First-principles data

According to GGA-PBE, NiPdRu6Si4 (space group Pm) has a density of states within about 0.4 eV of the Fermi level of 0.810 states/eV per atom.
Measurements on FeCo (Pm-3m) find an ordered moment of 2.9 μB (for Fe, ordered alloy, neutron diffraction and magnetometer). At the GGA-PBE level, FeCo (space group R-3m) shows a density of states within about 0.4 eV of the Fermi level of 1.351 states/eV per atom and a largest spin moment on one atom of 1.515 μB.
According to r²SCAN, Ni7PdGe4Si4 (space group Pm) ((001)-plane biaxial strain: +1.5%) has a density of states within about 0.4 eV of the Fermi level of 0.310 states/eV per atom, an energy relative to the unstrained cell of 3.725 meV/atom and a mean in-plane stress, positive in tension of 2.876 GPa.
At the AM05 level, BaSrPt10 (space group P6/mmm) shows a density of states within about 0.4 eV of the Fermi level of 0.755 states/eV per atom.
According to SCAN, Al9NbZr2 (space group C2/m) (constrained to the Ti2NbAl9 lattice) has a density of states within about 0.4 eV of the Fermi level of 0.285 states/eV per atom.
At the GGA-PBE level, W2MoReS8 (space group P3m1) shows a density of states within about 0.4 eV of the Fermi level of 0.251 states/eV per atom.
According to GGA-PBEsol, InLiB2C2 (space group Imm2) has a density of states within about 0.4 eV of the Fermi level of 0.170 states/eV per atom.
At the r²SCAN level, Ga5VTi (space group Pmc21) shows a density of states within about 0.4 eV of the Fermi level of 0.436 states/eV per atom.
At the SCAN level, Ni2PtGeSi2 (space group Pm) shows a density of states within about 0.4 eV of the Fermi level of 0.268 states/eV per atom.
According to GGA-PBEsol, Ru2Ta4C3N3 (space group P-62m) (constrained to the Ta4Nb2C3N3 lattice) (remark: doubtful) has a density of states within about 0.4 eV of the Fermi level of 0.562 states/eV per atom.
At the GGA-PBEsol level, TiV2NbO8 (space group Pm) shows a density of states within about 0.4 eV of the Fermi level of 0.378 states/eV per atom, a spin polarisation near the Fermi level of 76.26 % and a largest spin moment on one atom of 1.250 μB.
At the WC level, Sb (space group P4/mmm) shows a density of states within about 0.4 eV of the Fermi level of 0.530 states/eV per atom.
At the DFT-LDA level, CrMnPGe (space group Cm) (-3% uniaxial strain along [100]) (remark: doubtful) shows a density of states within about 0.4 eV of the Fermi level of 0.870 states/eV per atom and a largest spin moment on one atom of 0.999 μB.
According to GGA-PBEsol, PdPt7GeSi7 (space group Pm) (under biaxial strain of +3% in the (001) plane, other dimensions fixed) has a density of states within about 0.4 eV of the Fermi level of 0.266 states/eV per atom, an energy relative to the unstrained cell of 31.88 meV/atom and a mean in-plane stress, positive in tension of 10.38 GPa.
At the WC level, Ba2Fe4S3Se3 (space group Amm2) (remark: doubtful) shows a density of states within about 0.4 eV of the Fermi level of 0.706 states/eV per atom.
At the GGA-PBEsol level, Cd2Hf (space group P63/mmc) shows a density of states within about 0.4 eV of the Fermi level of 0.948 states/eV per atom.